Calculated properties

Calculations on S on C's site next to a vacancy of C in C (space group Fd-3m) (charge -1, spin 1/2, about D3d symmetry, nucleus: C with 4 C at 1.54 to 1.55 Å, 3.18 Å from the atom with the most spin, mean of 6 alike) with PBEsol on HSE06 geometries yield a ¹³C isotropic hyperfine parameter a_iso of 7.52 MHz, an anisotropic ¹³C HFC A_aniso (A∥ = A_iso + 2A_aniso) of 0.47 MHz and a spin density integrated over the atom's Voronoi cell of 0.004 electrons.
With PBEsol on HSE06 geometries, we obtain for a scandium–chlorine defect pair (Sc_Si–Cl_C) in 4H-SiC (space group No. 186) (4H polytype, charge -1, spin 1/2, on the hexagonal site of C and the quasi-cubic site of Si, about C1 symmetry, nucleus: C with 4 Si at 1.88 to 1.89 Å, 4.38 Å from the atom with the most spin) a ¹³C isotropic hyperfine parameter a_iso of 22.7 MHz, an anisotropic ¹³C HFC A_aniso (A∥ = A_iso + 2A_aniso) of 1.23 MHz and a spin density integrated over the atom's Voronoi cell of 0.014 electrons.